Compound, Symmetry, Case, Method, Minimum direct G0W0 band gap (r2SCAN starting point) [eV], G₀W₀/r²SCAN gap difference Eg(direct) − Eg(fundamental) [eV]
K₄BeP₂, R3̄m, -, G0W0@r²SCAN, 2.53, 0.03
Cs₂ZnGeCl₆, R3m, -, G0W0@r²SCAN, 6.67, 0.00
Li2GeTe2, Pmn21, start: r²SCAN, G0W0@r²SCAN, 1.37, 0.05
KY(CO₃)F₂, R3m, start: r²SCAN, G0W0@r²SCAN, 9.28, 0.00